- amorphous InGaZnO4 (cooled at 270 K/ps), O atom (bonded to 3 In and 1 Zn; 2.95 Å from the defect) at an O vacancy (charge +2; the missing O was bonded to 1 In and 3 Zn; nearest metals Zn at 1.9 Å, Zn at 2.1 Å, In at 2.6 Å, Zn at 2.9 Å and Ga at 3.3 Å): DFT-r2SCAN (remark: such values missed their lab check; a learned potential made the glass; includes a lasting rearrangement of the glass) ¹⁷O quadrupolar coupling constant C_Q -1.97 MHz, η (EFG) 0.59